Calculated properties

Formula & Symmetry & Case & Method & Remark & Result \\
\hline
ZnAlAsSe & Pmn21 & temperature: 900, bands: hse06, carriers: holes, doping: 19 & phonons at Γ and the response to a field (r²SCAN) & - & static permittivity, as AMSET was given it 10.0; polar phonon's effective energy 35 meV \\
Sr3La(CN2)2F5 & Cm, monoclinic & - & HSE06+D3 & - & theoretical least direct gap 5.72 eV; density 4.55 g/cm³; energy above competing phases 1 meV/atom \\
Sc2SbTe & P4/mmm, tetragonal & - & r²SCAN+rVV10 & - & density 5.61 g/cm³; energy above competing phases 40 meV/atom; cohesive energy 4.68 eV/atom; states at Fermi level 0.47 per eV per atom \\
MgHf2N3 & Immm, orthorhombic & - & DFT-r2SCAN & - & volume 11.2 Å³/atom \\
Y5Ag2Bi & I4/mcm, tetragonal & - & the bands' velocities (r²SCAN, with PBEsol's spin-orbit correction) & - & plasma energy in r2SCAN 2.03 eV \\
T2-MgAl2C2 & P-3m1 & - & DFT-r2SCAN & - & electron-phonon coupling λ with 0.05 holes per atom in r2SCAN 0.21; logarithmic mean energy of the phonons that couple with 0.05 holes per atom in r2SCAN 38.3 meV; superconducting temperature by anisotropic theory with 0.05 holes per atom in r2SCAN 0.0 K; superconducting temperature with 0.05 holes per atom in r2SCAN 0.0 K \\
FeAl2Se4 & P-3m1, trigonal & - & Boltzmann equation in r²SCAN+rVV10 & without scattering by spins & ratio of the lattice thermal conductivity in r2SCAN with dispersion forces at 300 K in the best direction to that in the worst 6.57; lattice thermal conductivity in its worst direction at 300 K by the Boltzmann equation in r2SCAN 0.97 W/(m K); mean lattice thermal conductivity at 300 K by the Boltzmann equation in r2SCAN 4.56 W/(m K) \\
Li3Ta4O12 & P1, triclinic & - & DFT-r2SCAN & - & volume 11.2 Å³/atom \\